Bi2TeS2 (R3m)
functional: r²SCAN+rVV10
root-mean-square displacement of Bi along one axis at 298 K: 0.114 Å
root-mean-square displacement of Te along one axis at 298 K: 0.109 Å
root-mean-square displacement of S along one axis at 298 K: 0.116 Å

RbBa2N15 (P2/c)
functional: r2SCAN
root-mean-square displacement of Rb along one axis at 298 K: 0.161 Å
root-mean-square displacement of Ba along one axis at 298 K: 0.117 Å
root-mean-square displacement of N along one axis at 298 K: 0.153 Å

CuSbAs2 (I-42d)
functional: r²SCAN+rVV10
root-mean-square displacement of Cu along one axis at 298 K: 0.115 Å
root-mean-square displacement of Sb along one axis at 298 K: 0.100 Å
root-mean-square displacement of As along one axis at 298 K: 0.104 Å

Mg2SmH7 (P41212)
functional: r2SCAN
root-mean-square displacement of Sm along one axis at 298 K: 0.085 Å
root-mean-square displacement of Mg along one axis at 298 K: 0.093 Å
root-mean-square displacement of H along one axis at 298 K: 0.151 Å